Simulation summary

We ran r2SCAN+rVV10 on the ligand transfer F* + Zn(CH3)2 → CH3* + ZnF(CH3), which hands CH3 to a top Al atom (originally bonded to 3 O and 3 F) on fluorinated α-Al2O3(0001) with 15.3 F/nm² (cell area 1.37 nm²) and found that its Bader charge of the reacting Al atom at the transition state is 2.58 e, its Bader charge of the reacting F atom at the transition state is -0.89 e, its Bader charge of the reacting Zn atom at the transition state is 1.01 e and its Bader charge of the reacting C atom at the transition state is -0.82 e.

When the reaction Ru(C6H6)(chd) → Ru(C6H6)* + chd (Ru(C6H6)(chd) = (benzene)(1,3-cyclohexadiene)ruthenium) on amorphous MoO3 with an OH density of 4.1 nm⁻², as a model of native Mo oxide (supercell area of 1.46 nm²) is calculated with optB88-vdW//r2SCAN+rVV10 (remark: not checked against measurements; one patch of a glass that a learned potential made), the E(separated products) − E(separated reactants) is -0.67 eV.